Calculated properties

Compound	Symmetry	Case	Theory	Minimum optical phonon frequency ω$_{min}$ at the Γ point (imaginary modes negative) [1/cm]
ordered In$_{0.125}$Al$_{0.875}$	P4/mmm	-	PET-OMat-S (machine-learned potential)	78.04
Cu$_3$TeS$_3$Cl	R3m	(0001) in-plane biaxial strain of -1.6%	DFT-PBE	48.63